Simulation summary

LiCu2Al in Fm-3m, cubic, spin-orbit: if heavy by r2SCAN meta-GGA => 300 K resistivity of 8-nm-wide square nanowires from r2SCAN, corrected for spin-orbit interaction where applicable 12.5 micro-ohm cm
Sc3SnN in Pm-3m, cubic, (110)-oriented surface by r2SCAN meta-GGA => γ_surf 1.53 J/m²
CaZnSbBr in P-3m1, trigonal by r2SCAN meta-GGA => atomic volume 29.0 Å³ per atom
AgAuI2 in Ibam, orthorhombic by HSEsol => ΔHf -0.21 eV atom⁻¹
NaPbMgInSe4 in Imma, orthorhombic, (010)-oriented surface by r2SCAN meta-GGA => γ_surf 0.35 J/m²
Mg2Zr3H10 in R-3m, spin-orbit: if heavy by phonons alone in r2SCAN, at 300 K => phonon-limited electrical resistivity at 300 K (r2SCAN, including any spin-orbit correction) 20.43 micro-ohm cm, r2SCAN electron mean free path at 300 K, including any spin-orbit correction 14.7 nm
ZnAl3SiAs5 in R3m, rhombohedral by r2SCAN meta-GGA => atomic volume 22.5 Å³ per atom
PbPt2O6 in Pbcn by r2SCAN meta-GGA => bulk modulus B 199 GPa
LiTaO3 in Pnna, orthorhombic by r2SCAN meta-GGA => D_calc 7.08 g/cm^3, E_compound − E_competing phases 36 meV atom⁻¹, E_coh 6.52 eV atom⁻¹ [measured: LiTaO3 (trigonal, R3c): density 7.45 g/cm³ (single crystal, 298 K)]
Fe8Co3Au in P4/nmm, tetragonal by r2SCAN meta-GGA => atomic volume 12.1 Å³ per atom
Ga3AsS3 in Pmm2, orthorhombic by r2SCAN meta-GGA => ΔHf -0.69 eV atom⁻¹
SrPoSe3 in Pnma, orthorhombic by vdW-DF-cx => atomic volume 29.2 Å³ per atom
SiC in P63/mmc, hexagonal by r2SCANh => calculated Eg^dir 2.80 eV, D_calc 3.06 g/cm^3, E_compound − E_competing phases 385 meV atom⁻¹ [measured: SiC (4H, P63mc): density 3.22 g/cm³ (298 K, from lattice parameters); SiC (cubic, F-43m): smallest direct gap 6.0 eV (300 K)]
YMg4Zr3 in Im-3m, cubic by r2SCAN meta-GGA (remark: the magnetic order is undecided) => max. atomic moment 0.29 Bohr magnetons, Js 0.00 T, absolute spin polarisation at the Fermi level 6 %, energy of the lowest non-ferromagnetic order relative to the ferromagnetic state 13 meV per magnetic atom
CsAgSiTe3 in P2221, orthorhombic by r2SCAN meta-GGA => shear modulus G 13 GPa, modulus of elasticity 34 GPa
Mg2AlTi9N12 in P2/m, monoclinic by r2SCAN meta-GGA => intermediate-to-maximum principal plasma frequency ratio 0.72, solar absorptance αs (flat surface) 43 %, visible light transmittance of a film 10 nm thick 71 %, quasi-static Q_LSPR (−ε1/ε2) at 633 nm 0.78, reflectance at 633 nm 51 %, difference in %R between polarizations (λ = 633 nm) 26 points
CaV2O6 in I4/mmm by G₀W₀@r2SCAN, with spin-orbit coupling where it matters, at 300 K => m*_DOS (electrons, G0W0) 2.07 m₀
Y4O4S3 in Amm2, orthorhombic by HSE06 hybrid DFT => calculated VBM–CBM gap 3.09 eV
AuSbTe in C2/c, monoclinic, temperature: 300 by Boltzmann equation in r2SCAN+rVV10 => mean κ_lat at T = 300 K obtained by solving the phonon Boltzmann equation with r2SCAN force constants 2.37 W m-1 K-1, lattice contribution to the thermal conductivity along the least conducting axis at 300 K, calculated by solving the BTE with the r²SCAN functional 1.29 W m-1 K-1, ratio of largest to smallest principal lattice thermal conductivity at 300 K from the phonon Boltzmann equation at the r²SCAN level 2.53, mean phonon Γ/ω at 300 K (r2SCAN BTE) 1.10 %, ratio of coherence conductivity κc to total lattice thermal conductivity κL at 300 K (BTE with the r2SCAN functional) 2.93 %
Hf2Al5Si in P-4m2, tetragonal by r2SCAN, from the Fermi surface => average plasma frequency ωp 3.48 eV
Cs2InSbCl6 in Fm-3m, cubic, (110)-oriented surface by r2SCAN+rVV10 => γ_surf 0.20 J/m²
Cu2ZnO2 in P41212 by r2SCAN meta-GGA => bulk modulus B 120 GPa
KNa3Ta4Si8O28 in P1, triclinic, (100)-oriented surface by r2SCAN meta-GGA => γ_surf 1.16 J/m²
YZr3S6 in C2/m by r2SCAN+rVV10 => plasma frequency for light polarized along a 4.65 eV, b-axis plasma frequency 4.48 eV, plasma frequency ωp along c 2.63 eV, ħω_p (largest principal component) 4.66 eV